DFT results

1. β-Ga$_2$O$_3$, beryllium–silicon complex (Be$_{\mathrm{Ga}}$–Si$_{\mathrm{Ga}}$), charge 0, on the Ga site with 4 O at 1.84 to 1.87 Å, atom: Be with 4 O at 1.65 to 1.78 Å, part of the defect: PBEsol ΔSCF on r²SCAN geometries (remark: such values missed their lab check, which had only other elements) core-level Be 1s binding-energy shift (relative to Be on Ga's site at charge -1) 0.67 eV